First-principles data

gas-phase ligand exchange between Ti(CH₃)₃F and Al(CH₃)₃ to form Ti(CH₃)₄ and Al(CH₃)₂F; collision-limit rate theory on ωB97M-V//ωB97X-D3(BJ) (remark: not checked against measurements; no saddle was found, and the real rate may be far lower); common logarithm of an upper bound on the high-pressure-limit reaction probability per collision at 100 °C -4.3; common logarithm of an upper bound on the high-pressure-limit reaction probability per collision at 200 °C -3.4; common logarithm of an upper bound on the high-pressure-limit reaction probability per collision at 300 °C -2.8; common logarithm of an upper bound on the high-pressure-limit reaction probability per collision at 400 °C -2.3